First-principles data

formula	symmetry	functional	Bi–Bi nearest-neighbor distance [Å]	Tl–Bi nearest-neighbor distance [Å]	Tl–Tl nearest-neighbor distance [Å]	Cs–Bi nearest-neighbor distance [Å]
tetragonal intermetallic CsTl6Bi2	P4/mmm, tetragonal	r²SCAN+rVV10	3.10	3.25	3.37	4.06